Calculated properties

bare C54-TiSi2(001) versus amorphous SiO2 with 4.1 OH per nm², initial uptake of MoCl5 after the inhibitor bis(dimethylamino)dimethylsilane (100 Pa; a full layer wherever it stays), precursor at 10 Pa by transition-state theory on optB88-vdW//r2SCAN+rVV10 (no better than guessing on published processes) (remark: r2SCAN+rVV10 missed its lab check on sticking probabilities; first steps on ideal surfaces, not a film's selectivity; one patch of a glass that a learned potential made; the slab has a lower form; this approach missed its lab check on selectivity) => log10(rate on TiSi2(001) / rate on SiO2) at 250 °C 6.6